crystal, symmetry, theory, remark, E_form [eV/atom]
CaAgGa3, #107, SCAN+rVV10, -, -0.4
AgHf2N3, #164, PET-OMAD-S+D3(BJ) (machine-learned potential), -, -1.3
BaSrTl2I6, #146, mBEEF, -, -1.6
PtCu3Al, #44, MACE-MPA-0 (machine-learned potential), -, -0.3
Zr3Nb2Pt, #65, r2SCAN, -, -0.3
Cu2CdSiS2Te2, C2, LAK, doubtful: it includes the strain energy of another functional's geometry, -0.4
B5PBi2Sb2, #44, PET-OMAD-S (machine-learned potential), -, 0.5
NaSnF2Cl, #11, PBEsol, -, -2.1